the aqueous oxidation of the Ge-H bond of GeH(GeH3)2-H (a cluster model of germanium) by H2SO5, 3 further explicit waters, etchant at 1 mol/L, its parts already together, one-step oxidation
functional: ωB97M-V/SMD//B3LYP-D4
remark: this method missed its lab check; probably too high, as this functional overestimates saddles with a long O-O bond
electronic energy of the transition state relative to the separated reactants (Ge-O forms, H-O forms, Ge-H breaks and O-O breaks): 78.1 kJ/mol